Compound, Space group, System, Method, Remark, Dipolar hyperfine constant T for ⁴⁷Ti (A∥ = a_iso + 2T) [MHz]
monoclinic HfO₂, P2₁/c, "(Ti_Hf + C_O) complex, charge +1, spin 1/2, on the O site with 3 Hf at a mean 2.08 Å, about C1 symmetry, nucleus: Ti with 1 C at 1.96 Å and 6 O at 1.99 to 2.23 Å, part of the defect, 1.96 Å from the atom with the most spin", DD-PBE0 on HSE06 geometries, "transition-metal guests' couplings missed their lab check; this charge is never the stable one; the orbital term is left out, and may be large", 2.61